Task: estimate the r²SCAN+U+rVV10 result for Mn13Ge2I24 in P-3.
Answer: density 5.02 g/cm³ and energy above competing phases 112 meV/atom

Task: estimate the r²SCAN+rVV10 result for CaY14HfON15 in Imm2.
Answer: bulk modulus 174 GPa

Task: estimate the r2SCAN result for ordered MgTe0.25Se0.75 in R-3m.
Answer: electronic permittivity by r2SCAN 6.26

Q: What does r2SCAN give for Pb3HfO8 in P-421m?
A: The bulk modulus is 164 GPa.

Q: What does r2SCAN give for NaOH·H2O in Pbca?
A: The volume is 8.9 Å³/atom.

Q: What does r2SCAN give for the (211) surface of MgPt4Sn7 in P-43m?
A: The surface energy is 0.89 J/m2.

Q: What does r2SCAN give for BiScTeO6 in P-31c?
A: The density is 6.52 g/cm³, the energy above competing phases is 24 meV/atom and the cohesive energy is 4.80 eV/atom.

Task: estimate the r²SCAN+rVV10 result for the (101) face of (SF6)(F2) in P-1.
Answer: surface energy 0.09 J/m2

Task: estimate the r²SCAN+rVV10 result for SrGa2Te4 in Cccm.
Answer: shear modulus 18 GPa and Young's modulus 44 GPa

Q: What does r2SCAN give for the (11-26) surface of Mg2PtCu3 in R-3m?
A: The surface energy is 1.59 J/m2.

Q: What does BEEF-vdW, on RPBE's structures give for the (010) Ir3AuSn4 surface in Pmn21 (slab: large)?
A: The adsorption energy of H by BEEF-vdW is -0.02 eV, the adsorption energy of S by BEEF-vdW is -0.16 eV and the adsorption energy of H less that of S by BEEF-vdW is 0.14 eV.

Q: What does the Wannier-Mott model (on r²SCAN's masses and permittivity) give for Sn3GeSe4 in Pmc21 (remark: by the Wannier-Mott model)?
A: The calculated binding energy of the exciton that the optical gap counts is 0.01 eV.

Q: What does a search for surface states (r²SCAN) give for Ca3CdO4 in Cmmm (remark: may differ on a face or cut of like energy)?
A: The calculated part of the gap that surface states fill is 0.63 eV, the calculated reach of filled surface states into the gap is 0.26 eV and the calculated reach of empty surface states into the gap is 0.37 eV.

Q: What does r2SCAN give for Ba3Au(PF6)8 in Fmm2 (remark: the magnetic order is undecided)?
A: The net moment is 0.02 μB/atom.

Q: What does r2SCAN give for a neutral Ti vacancy in TiNi2Rh in P4/mmm?
A: The change of the net moment by a vacancy is 2.31 μB.

Task: estimate the r²SCAN+rVV10 result for Tb7MnBr12 in R-3.
Answer: density 5.74 g/cm³ and energy above competing phases 23 meV/atom

Task: estimate the r2SCAN result for OsRh2Pt in I4/mmm.
Answer: energy of formation 0.04 eV/atom

Q: What does DD-RSH-CAM with spin-orbit coupling give for Cs2AgVSe4 in Fddd?
A: The calculated excess of the least direct gap over the band gap by DD-RSH-CAM is 0.24 eV.

Q: What does HSE06 give for scheelite-type KTcO4?
A: The calculated least direct gap is 4.72 eV.

Q: What does r2SCAN give for Au3Ti6N4 in R3m?
A: The energy of formation is -1.32 eV/atom.

Task: estimate the r²SCAN+rVV10 result for Mg2Sn3Se5S3 in P213.
Answer: shear modulus 25 GPa and Young's modulus 65 GPa

Q: What does r2SCAN give for CoNiGe2 in Pmn21?
A: The bulk modulus is 157 GPa.

Q: What does r2SCAN give for LaCo2AsN in Cmcm?
A: The volume is 14.6 Å³/atom.

Q: What does HSEsol give for Ag8In8SbTe7S7I in P1?
A: The energy of formation is -0.39 eV/atom.

Task: estimate the r2SCAN result for interstitial N in EuAl3 in P63/mmc.
Answer: binding energy of one added N atom 1.46 eV, volume that one added N atom takes up 3.2 Å³ and change of the cell's net moment with one N atom added -0.14 μB

Task: estimate the r2SCAN result for the (10-11) InTi4N3 surface in P63/mmc.
Answer: surface energy 1.88 J/m2

Q: What does r2SCAN give for the (10-13) CoRuP2 surface in P63/mmc (nonmagnetic calculation)?
A: The surface energy is 0.94 J/m2.

Task: estimate the r2SCAN result for the (021) ZrGeSi surface in Cmcm.
Answer: surface energy 1.23 J/m2

Q: What does r2SCAN give for Er8Os5Cu3 in Pmm2 (remark: 4f levels left out)?
A: The calculated band gap is 0.00 eV.

Q: What does r²SCAN+rVV10 give for ordered Mg0.5Zn0.5Te in I-42d?
A: The density is 4.66 g/cm³, the energy above competing phases is 16 meV/atom and the cohesive energy is 2.89 eV/atom.

Task: estimate the r²SCAN+rVV10 result for Na7TlCl8 in R-3m.
Answer: shear modulus 16 GPa and Young's modulus 41 GPa

Q: What does r²SCAN+rVV10 give for a neutral missing Te atom (VTe) in Ba4SiTe2 in I-42d?
A: The change of the net moment by a vacancy is 0.00 μB.